KLaZr₂O₆ (space group No. 123) / DFT-PBE (remark: doubtful) / hole conductivity effective mass (directional harmonic mean) 1.601 m₀
SnGeSi₄ (space group No. 44) / DFT-PBEsol / theoretical VBM–CBM gap 0.20 eV
spinel Sn₃N₄ (space group No. 227) / vdW-DF-cx / G_VRH 89.65 GPa / Young's modulus (Voigt–Reuss–Hill average) 224.8 GPa / C11 228.4 GPa / C12 114.0 GPa / C44 121.1 GPa; vs experimental value: shear modulus = 64 GPa (γ, spinel, nanoindentation)
Tl₃PBr₆ (space group No. 225), P = 0.5 GPa / DFT-PBE / lattice parameter a 11.20 Å / ρ 5.310 g/cm³ / average nearest-neighbor distance ⟨d_NN⟩ 2.893 Å / minimum distance from Br to its nearest neighbors 2.565 Å / first-shell Br bond distance (max.) 2.565 Å / volume change -2.653 %